Calculated properties

1. CaMg2As2 (P-3m1): SevenNet-l3i5 (machine-learned potential) (remark: without LO-TO splitting) highest Γ-point phonon frequency 251 1/cm
2. Ga2SbAs (P3m1): MACE-MPA-0 (machine-learned potential) (remark: without LO-TO splitting) highest Γ-point phonon frequency 228 1/cm